Crystal	Symmetry	System	Method	Energy relative to the unstrained cell [meV/atom]	Uniaxial stress, positive in tension [GPa]
tetragonal ordered Hf0.5Zr0.5O2	I4_1/a	uniaxial strain ε = +1.5% along [001]	r2SCAN	2.019	4.147